Simulation summary

| Crystal | Symmetry | System | Method | Computed smallest valence-to-conduction band gap at the same k-point [eV] | lab value |
|---|---|---|---|---|---|
| zinc-blende ZnSe | F-43m | -4.5% biaxial strain in the (001) plane | GW (G0W0@PBEsol) | 2.061 | unstrained ZnSe (F-43m): band gap 2.8 eV (0 K) |